Simulation summary

compound	space group	method	remark	energy of mixing from W4Se3Te5 and W4S3Te5 in the Cm structure [meV/atom]
W4SeS2Te5	Cm, No. 8	optPBE-vdW	doubtful: it includes the strain energy of another functional's geometry	1.001